Calculated properties

GGA-PBE run on CoAg (R-3m), (10-10) surface, 6.3 Å film finished: mean distance to the nearest neighbour = 2.524 Å, distance between the film's outermost nuclei = 5.264 Å, shortest distance between two atoms = 2.323 Å
GGA-PBE run on LiGaSe2 (lithium gallium selenide) (R3m), (11-20) facet, 6.1 Å thick finished: mean distance to the nearest neighbour = 2.381 Å, distance between the film's outermost nuclei = 4.784 Å, shortest distance between two atoms = 2.283 Å
GGA-PBE run on Ta2NbCN2(010) (Amm2), 13.8 Å thick finished: mean distance to the nearest neighbour = 2.072 Å, distance between the film's outermost nuclei = 12.92 Å, shortest distance between two atoms = 1.970 Å
r²SCAN run on SnPtSe2S2, atomically thin sheet finished: mean distance to the nearest neighbour = 2.468 Å, height between the outermost atoms = 2.876 Å, lattice constant a = 3.692 Å, lattice constant b = 6.379 Å, mean distance from Se to its 3 nearest neighbours = 2.571 Å, mean distance from S to its 3 nearest neighbours = 2.523 Å
GGA-PBE run on Hf3Se5S, sheet finished: mean distance to the nearest neighbour = 2.623 Å, height between the outermost atoms = 3.171 Å, lattice constant a = 6.488 Å, mean distance from S to its 3 nearest neighbours = 2.545 Å, mean distance from Se to its 3 nearest neighbours = 2.686 Å
GGA-PBEsol run on PtCuAl4(100) (I422), 9.1 Å thick finished: mean distance to the nearest neighbour = 2.497 Å, distance between the film's outermost nuclei = 7.593 Å, shortest distance between two atoms = 2.466 Å
GGA-PBE run on Mg3Au, (0001)-oriented film, thickness ~8 Å, Sc replacing the outermost Mg atoms finished: mean distance to the nearest neighbour = 2.824 Å, height between the outermost atoms = 6.789 Å, distance from a replaced site to the nearest atom of the rest of the film = 2.899 Å
GGA-PBE run on KYC4(010) (C2/m), 7.7 Å thick finished: mean distance to the nearest neighbour = 1.745 Å, distance between the film's outermost nuclei = 6.396 Å, shortest distance between two atoms = 1.262 Å
GGA-PBE run on TiAl2 (Cmmm), (010) surface, 12.1 Å film finished: mean distance to the nearest neighbour = 2.729 Å, distance between the film's outermost nuclei = 10.33 Å, shortest distance between two atoms = 2.683 Å
GGA-PBEsol run on Y2TeO6 (R-3), (10-11) surface, 9.8 Å film finished: mean distance to the nearest neighbour = 1.967 Å, distance between the film's outermost nuclei = 8.318 Å, shortest distance between two atoms = 1.882 Å
GGA-PBE run on WTiO4(001) (P2/c), 4.9 Å thick finished: mean distance to the nearest neighbour = 1.880 Å, distance between the film's outermost nuclei = 4.374 Å, shortest distance between two atoms = 1.814 Å
GGA-PBE run on ordered Ga0.2Al0.8N(100) (C2/m), 8.4 Å thick finished: mean distance to the nearest neighbour = 1.907 Å, distance between the film's outermost nuclei = 7.523 Å, shortest distance between two atoms = 1.833 Å
GGA-PBE run on Fe2CoNi(110) (P4/mmm), 8.2 Å thick finished: mean distance to the nearest neighbour = 2.414 Å, distance between the film's outermost nuclei = 6.393 Å, shortest distance between two atoms = 2.390 Å
GGA-PBE run on W3MoSi8 (Cmmm), (010) surface, 11.8 Å film finished: mean distance to the nearest neighbour = 2.567 Å, distance between the film's outermost nuclei = 10.33 Å, shortest distance between two atoms = 2.520 Å
GGA-PBEsol run on Al2O3, (0001) film, about 9 Å thick, with Sc for the outermost Al finished: mean distance to the nearest neighbour = 1.846 Å, height between the outermost atoms = 7.804 Å, distance from a replaced site to the nearest atom of the rest of the film = 1.879 Å
GGA-PBE run on GaAl3N3P(11-20) (P3m1), 5.0 Å thick finished: mean distance to the nearest neighbour = 1.915 Å, distance between the film's outermost nuclei = 4.449 Å, shortest distance between two atoms = 1.799 Å
GGA-PBEsol run on In4AlP2As3 (C2), (100) surface, 4.7 Å film finished: mean distance to the nearest neighbour = 2.518 Å, distance between the film's outermost nuclei = 3.829 Å, shortest distance between two atoms = 2.366 Å
r²SCAN run on In2PAs (R-3m), (11-20) surface, 7.8 Å film finished: mean distance to the nearest neighbour = 2.632 Å, distance between the film's outermost nuclei = 6.201 Å, shortest distance between two atoms = 2.603 Å
GGA-PBEsol run on chalcopyrite copper indium diselenide(110) (I-42d), 6.1 Å thick finished: mean distance to the nearest neighbour = 2.402 Å, distance between the film's outermost nuclei = 4.488 Å, shortest distance between two atoms = 2.324 Å
GGA-PBEsol run on PtPb4(001) (Ccce), 10.0 Å thick finished: mean distance to the nearest neighbour = 2.775 Å, distance between the film's outermost nuclei = 8.965 Å, shortest distance between two atoms = 2.715 Å
r²SCAN run on KAuS (Cmcm), (100) surface, 6.3 Å film finished: mean distance to the nearest neighbour = 2.598 Å, distance between the film's outermost nuclei = 3.419 Å, shortest distance between two atoms = 2.327 Å
GGA-PBE run on TiNbSi2(010) (Immm), 6.8 Å thick finished: mean distance to the nearest neighbour = 2.588 Å, distance between the film's outermost nuclei = 4.382 Å, shortest distance between two atoms = 2.554 Å
GGA-PBEsol run on Mg4InSb(11-20) (R-3m), 9.5 Å thick finished: mean distance to the nearest neighbour = 2.818 Å, distance between the film's outermost nuclei = 7.702 Å, shortest distance between two atoms = 2.749 Å
PBE+D3(BJ) run on NaGeI3 (P21/m), atomically thin sheet, layer number N = 1 finished: mean distance to the nearest neighbour = 2.807 Å, height between the outermost atoms = 4.744 Å, lattice constant a = 6.282 Å, lattice constant b = 8.400 Å
GGA-PBE run on VCoSi(110) (F-43m), 9.6 Å thick finished: mean distance to the nearest neighbour = 2.285 Å, distance between the film's outermost nuclei = 7.571 Å, shortest distance between two atoms = 2.251 Å
PBE+D3(BJ) run on HfSTe (P3m1), atomically thin sheet, 2L finished: mean distance to the nearest neighbour = 2.649 Å, height between the outermost atoms = 9.496 Å, mean spacing of the layers = 6.268 Å
GGA-PBEsol run on AlBN2(11-20) (R3m), 5.7 Å thick finished: mean distance to the nearest neighbour = 1.549 Å, distance between the film's outermost nuclei = 4.719 Å, shortest distance between two atoms = 1.448 Å
PBE+D3(BJ) run on Sb4SSeTe4 (Pm), atomically thin sheet, 2L finished: mean distance to the nearest neighbour = 2.901 Å, height between the outermost atoms = 17.07 Å, mean spacing of the layers = 9.771 Å
GGA-PBE run on zircon-type ScPO4 (I41/amd), (110) surface, 7.1 Å film finished: mean distance to the nearest neighbour = 1.656 Å, distance between the film's outermost nuclei = 6.526 Å, shortest distance between two atoms = 1.548 Å
GGA-PBE run on ordered In0.5Ga0.5Sb(11-20) (P3m1), 4.5 Å thick finished: mean distance to the nearest neighbour = 2.690 Å, distance between the film's outermost nuclei = 3.057 Å, shortest distance between two atoms = 2.645 Å
r²SCAN run on LuGa3(111) (Pm-3m), 12.0 Å thick finished: mean distance to the nearest neighbour = 2.875 Å, distance between the film's outermost nuclei = 9.876 Å, shortest distance between two atoms = 2.792 Å
PBE+D3(BJ) run on 1T-PtSSe, atomically thin sheet, 2L finished: mean distance to the nearest neighbour = 2.447 Å, height between the outermost atoms = 7.406 Å, mean spacing of the layers = 4.859 Å